DFT results

With DFT-PBEsol, we obtain for La2YScO6 (space group P-6m2) a polycrystalline shear wave velocity of 2.909 km s⁻¹ and an elastic-constant Debye temperature TD of 363.2 K.
With DFT-r2SCAN, we obtain for Cs3Ag3AsP (space group R3m, rhombohedral) a polycrystalline shear wave velocity of 1.228 km s⁻¹ and an elastic-constant Debye temperature TD of 128.4 K.
With PET-OMat-S (machine-learned potential), we obtain for Mg4Ru2AlIn (space group C2/m, monoclinic) a polycrystalline shear wave velocity of 2.494 km s⁻¹ and an elastic-constant Debye temperature TD of 313.4 K.
With MACE-MPA-0 (machine-learned potential), we obtain for In4Al2AsSb5 (space group C2) a polycrystalline shear wave velocity of 1.965 km s⁻¹ and an elastic-constant Debye temperature TD of 204.8 K.
Calculations on Cu2CdSiSe3Te (space group Cm) with DFT-PBEsol yield a polycrystalline shear wave velocity of 2.080 km s⁻¹ and an elastic-constant Debye temperature TD of 243.4 K.
With DFT-PBEsol, we obtain for Cu4SnSiS6 (space group Cm, monoclinic) a polycrystalline shear wave velocity of 2.628 km s⁻¹ and an elastic-constant Debye temperature TD of 333.1 K.
Calculations on Pd10Pb2BiSb (space group I4/mmm, tetragonal) with MACE-MPA-0 (machine-learned potential) yield a polycrystalline shear wave velocity of 1.624 km s⁻¹ and an elastic-constant Debye temperature TD of 205.3 K.
Calculations on MnIr4 (space group I4/m) with DFT-PBEsol (remark: not the ground state) yield a polycrystalline shear wave velocity of 3.217 km s⁻¹ and an elastic-constant Debye temperature TD of 445.0 K.
With DFT-PBEsol, we obtain for Mg6TeSe5 (space group C2/m, monoclinic) a polycrystalline shear wave velocity of 3.076 km s⁻¹ and an elastic-constant Debye temperature TD of 366.5 K.
Calculations on AgZnCdAlS4 (space group I-4, tetragonal) with PET-OMat-S (machine-learned potential) yield a polycrystalline shear wave velocity of 2.388 km s⁻¹ and an elastic-constant Debye temperature TD of 283.4 K.
Calculations on Ba4Ni4SiGe7 (space group Cm, monoclinic) with DFT-r2SCAN yield a polycrystalline shear wave velocity of 2.354 km s⁻¹ and an elastic-constant Debye temperature TD of 280.5 K.
With SevenNet-0 (machine-learned potential), we obtain for LiCuZnHfS4 (space group P222, orthorhombic) a polycrystalline shear wave velocity of 1.961 km s⁻¹ and an elastic-constant Debye temperature TD of 238.5 K.